First-principles data

Calculations on a Zn atom (with a share of the trapped electrons; neighbours O at 1.93, 1.98 and 1.99 Å; nearest metal Ga at 2.47 Å; 1.51 Å from the defect) at an O vacancy (charge 0; the missing O was bonded to 1 Ga and 2 Zn; nearest metals Ga at 1.5 Å, Zn at 1.5 Å, Zn at 2.1 Å, Ga at 3.2 Å and Zn at 3.4 Å) in amorphous Ga-Zn-O with Ga:Zn = 1:2 with r²SCAN (remark: such values missed their lab check; a learned potential made the glass) yield a ⁶⁷Zn quadrupole coupling C_Q (eQV_zz/h) of 9.7 MHz and an electric field gradient asymmetry parameter of 0.13.